Within SCAN, the (11-20) SnPbS<sub>2</sub> surface (R-3m) (8.4-Å-thick slab) is found to have an electron affinity of 3.41 eV. Within SevenNet-l3i5 (machine-learned potential), AuAg<sub>3</sub>Cs<sub>4</sub>O<sub>4</sub> (Fmm2) is found to have a formation energy of -0.80 eV per atom. Within DFT (PBE), Va<sub>As</sub>[0] (site 1 of 2) in Ga<sub>5</sub>P<sub>2</sub>As<sub>3</sub> (I-4m2) (simulation box of 30 atoms) is found to have a mean outward shift of the defect site's first shell of neighbours of -0.119 Å and a largest shift of a host atom of 0.685 Å. A 2D sheet of ZrHfS<sub>4</sub> (C2/m) (2-layer slab) was studied in r2SCAN+D3(BJ), where its theoretical band gap equals 1.48 eV. C38-type manganese aluminum germanide was studied in PET-OMat-S (machine-learned potential), where its formation energy equals -0.23 eV per atom. Ti<sub>3</sub>Hf<sub>2</sub>CN<sub>4</sub> (R-3m) was studied in DFT (PBEsol), where its density of states within about 0.4 eV of the Fermi level equals 0.357 states/eV per atom. Ru<sub>Fe</sub> (site 1 of 2) in FeNi (Cmmm) (sublattice concentration 1/18) was studied in DFT (PBE), where its density of states within about 0.4 eV of the Fermi level equals 0.928 states/eV per atom, its spin polarisation near the Fermi level equals -43.63 % and its largest spin moment on one atom equals 2.713 μB. Within MACE-MPA-0 (machine-learned potential), Br<sub>i</sub>[0] in ZrHfBr<sub>8</sub> (P2) (supercell size: 30 atoms, reference: pure elements) (remark: doubtful: it includes the strain energy of another functional's geometry) is found to have a formation energy of 1.19 eV. Within PET-MAD-S 1.6 (machine-learned potential), Sn<sub>4</sub>In<sub>3</sub>AlSr<sub>4</sub> (P3m1) is found to have a volume of 30.9 Å³ per atom. When bulk MoSe2 (P63/mmc) is measured, the smallest direct gap is 1.57 eV (300 K, A exciton transition energy, exciton binding not added). Within PBE+D3(BJ), a sheet of 3R-MoSe2 (R3m) (1 layer) is found to have a theoretical smallest direct gap of 1.556 eV. InAl2As2Sb (Imm2) was studied in PET-OMat-S+D3(BJ) (machine-learned potential) (remark: without LO-TO splitting), where its highest zone-center phonon equals 352 cm⁻¹. Al<sub>4</sub>CuAu (Cmme) was studied in DFT (PBE), where its volume equals 16.5 Å³ per atom.